{"formula": "VNiSb", "sg": "Pnma", "case": "keeping the VNiAs lattice", "xc": "DFT-PBEsol", "average nearest-neighbor distance ⟨dNN⟩ [angstrom]": 2.364, "mean distance between the antimony site and the 9 closest atoms [angstrom]": 2.444}
{"formula": "bismuth selenobromide", "sg": "P2_1/m", "case": "keeping the BiSeI lattice", "xc": "HSE06+D3", "average nearest-neighbor distance ⟨dNN⟩ [angstrom]": 2.865, "mean distance between the bromine site and the 3 closest atoms [angstrom]": 3.120}
{"formula": "W2CoIr", "sg": "Pmma", "case": "-2.25% biaxial strain in the (010) plane, other dimensions held", "xc": "DFT-r2SCAN", "average nearest-neighbor distance ⟨dNN⟩ [angstrom]": 2.608, "shortest bond length from Co to its first coordination sphere [angstrom]": 2.579, "maximum first-shell Co–neighbour separation r_max [angstrom]": 2.707}
{"formula": "ordered Pd4Te0.5S0.5", "sg": "P-4", "case": "+1.5% shear deformation between [110] and [001]", "xc": "DFT-r2SCAN", "average nearest-neighbor distance ⟨dNN⟩ [angstrom]": 2.428, "shortest bond length from Pd to its first coordination sphere [angstrom]": 2.389, "maximum first-shell Pd–neighbour separation r_max [angstrom]": 2.571}
{"formula": "CsCl-type MnPd", "case": "under biaxial strain of +2.4% in the (001) plane, other dimensions fixed", "xc": "DFT-PBEsol", "remark": "not the ground state", "average nearest-neighbor distance ⟨dNN⟩ [angstrom]": 2.701, "shortest bond length from Mn to its first coordination sphere [angstrom]": 2.701, "maximum first-shell Mn–neighbour separation r_max [angstrom]": 2.701}
{"formula": "Cd4SnSTe2Se2", "sg": "C2/m", "case": "on the lattice of Pb4SnSTe2Se2", "xc": "DFT-r2SCAN", "average nearest-neighbor distance ⟨dNN⟩ [angstrom]": 2.841, "mean distance between the cadmium site and the 6 closest atoms [angstrom]": 3.125}
{"formula": "Mg2YbWO6", "sg": "R3", "case": "keeping the Mg2ScWO6 lattice", "xc": "DFT-r2SCAN", "average nearest-neighbor distance ⟨dNN⟩ [angstrom]": 1.972, "mean distance between the ytterbium site and the 6 closest atoms [angstrom]": 2.306}
{"formula": "CoCu7", "sg": "P-6m2", "case": "on the lattice of Cu7Ag", "xc": "DFT-r2SCAN", "average nearest-neighbor distance ⟨dNN⟩ [angstrom]": 2.582, "mean distance between the cobalt site and the 12 closest atoms [angstrom]": 2.590}
{"formula": "Y2S2Se", "sg": "R-3m", "case": "on the lattice of Bi2S2Se", "xc": "rev-vdW-DF2", "average nearest-neighbor distance ⟨dNN⟩ [angstrom]": 2.714, "mean distance between the yttrium site and the 6 closest atoms [angstrom]": 2.830}
{"formula": "chalcopyrite zinc germanium phosphide", "sg": "I-42d", "case": "uniaxial strain ∥ [110]: +3%, transverse dimensions constant", "xc": "DFT-HSE06", "average nearest-neighbor distance ⟨dNN⟩ [angstrom]": 2.353, "shortest bond length from Zn to its first coordination sphere [angstrom]": 2.393, "maximum first-shell Zn–neighbour separation r_max [angstrom]": 2.424}
{"formula": "Lu2RhCuGe4", "sg": "Amm2", "case": "uniaxial strain ∥ [010]: -3%, transverse dimensions constant", "xc": "DFT-r2SCAN", "average nearest-neighbor distance ⟨dNN⟩ [angstrom]": 2.515, "shortest bond length from Lu to its first coordination sphere [angstrom]": 2.977, "maximum first-shell Lu–neighbour separation r_max [angstrom]": 3.450}
{"formula": "SrY4Se5", "sg": "R-3m", "case": "+2.25% shear strain between [0001] and [1-100]", "xc": "DFT-r2SCAN", "average nearest-neighbor distance ⟨dNN⟩ [angstrom]": 2.872, "shortest bond length from Sr to its first coordination sphere [angstrom]": 3.021, "maximum first-shell Sr–neighbour separation r_max [angstrom]": 3.082}